Calculated properties

With r2SCAN meta-GGA, we obtain for tetragonal W2Ca3O7 (I4/mmm, tetragonal) a density of 6.545 g/cm³, a mean distance to the nearest neighbour of 2.077 Å, a lattice constant a of 3.933 Å, a lattice constant c of 19.68 Å and a mean distance from the W site to its 6 nearest neighbours of 1.972 Å.
Calculations on In3GaAl2Sb6 (Cm) (Cm order with 50% unlike pairs) with GW (G0W0@HSE06) yield a theoretical band gap of 0.84 eV.
With DFT (PBEsol), we obtain for rhombohedral Ti3Y5N8 (R-3m, rhombohedral) (uniaxial strain ε = +1.6% along [1-100]) a density of states within about 0.4 eV of the Fermi level of 0.274 states/eV per atom, an energy relative to the unstrained cell of 3.269 meV/atom and a uniaxial stress, positive in tension of 5.316 GPa.
With rev-vdW-DF2, we obtain for tetragonal Fe4STe3 (P4mm, tetragonal) (+4.5% biaxial (001) strain at constant perpendicular cell length) a magnetic moment of 0.50 μB/atom.